Computed values

Calculations on InGa$_{4}$P$_{2}$As$_{3}$ (Imm2, No. 44) with DFT (PBEsol) yield an E$_{form}$ of -0.3 eV per atom.

With rev-vdW-DF2, we obtain for WSbBi (I4/mmm) an average DOS within approximately ±0.2 eV of the Fermi level of 0.492 states/eV per atom.

With SevenNet-0 (machine-learned potential), we obtain for CoPdPt$_{6}$Ge$_{4}$ (Pm, No. 6) (remark: doubtful: it relaxed to a cell whose proportions differ from the given one's by over 8%) a volume per atom of 16 Å³ per atom.

With r2SCANh, we obtain for InGaB$_{2}$As$_{4}$ (Cm, No. 8) (at 5 GPa) a computed band gap of 0.9 eV.

With HSE06+D3(BJ), we obtain for NbSiSe (P4/nmm, No. 129) (+1.6% biaxial strain in the (001) plane) an average DOS within approximately ±0.2 eV of the Fermi level of 0.288 states/eV per atom.

Calculations on PtCo$_{2}$ (Fd-3m, No. 227) (spins up-up-down-down) with PBEsol+SOC yield a net spin moment of 0.0 μB/atom.

Calculations on Cd$_{3}$ZnS$_{2}$Se$_{2}$ (R-3m, No. 166) with N12 (remark: doubtful: it includes the strain energy of another functional's geometry) yield an E$_{form}$ of -0.4 eV per atom.

Calculations on PuPd$_{2}$Si$_{2}$ (I4/mmm, No. 139) with hybrid DFT (HSE06) yield a net spin moment of 0.0 μB/atom.